First-principles data

Crystal	Symmetry	Case	Theory	Result
K2CdBr2Cl2	C2/m, No. 12	-2.25% (001) biaxial strain, out-of-plane dimension fixed	GGA-PBEsol	strain energy per atom 3.991 meV atom⁻¹; avg. in-plane stress (+ = tension) -1.003 GPa
iron dioxide	P4_2nm, No. 102	uniaxial [100] strain of -0.8%	r2SCAN meta-GGA	magnetic moment 0.00 μB/atom